First-principles data

amorphous InGaZnO4 of low density (5.53 g/cm³), Ga atom (bonded to 4 O; 3.54 Å from the defect) at interstitial H (charge -1; as a hydroxyl; nearest metals Zn at 2.4 Å, Zn at 2.4 Å, Ga at 2.5 Å, In at 2.9 Å and Ga at 2.9 Å) | r²SCAN (remark: such values missed their lab check; a learned potential made the glass; metals trap two of the electrons, and in HSE06 such forms are almost never as stable as charge +1; includes a lasting rearrangement of the glass) | quadrupole coupling C_Q of ⁷¹Ga: 13.5 MHz | field-gradient asymmetry η: 0.49